Computed values

O-covered Mo(110) (0.50 ML, threefold sites, 2×1), surface Mo atom (bonded to H, O and 10 Mo, and to S of the adsorbate; 1.1 Å below the adsorbate-free surface's top heavy atom) beside reacted EtSH (split into C2H5S (on Mo) and H (on Mo)), adsorbed at an areal density of 0.89/nm² by r2SCAN+rVV10 (remark: other products may be lower) => bond length Mo-H 1.85 Å, bond length Mo-O 2.12 Å, shortest bond length Mo-Mo 2.65 Å, longest bond length Mo-Mo 3.25 Å, bond length Mo-S (to the adsorbate) 2.46 Å